Within RPBE, an Ag-on-Cu substitution in CuAl2 (space group I4/mcm) (remark: not checked against measurements) is found to have a relative formation energy of Ag (most stable site = 0) under extreme Cu-rich conditions, at which a native defect forms at no energy cost of 0.72 eV, a relative formation energy of Ag (most stable site = 0) under extreme Al-rich conditions, at which a native defect forms at no energy cost of 0.00 eV and a defect formation energy relative to the lowest-energy Ag site, with chemical potentials halfway between their extremes of 0.15 eV.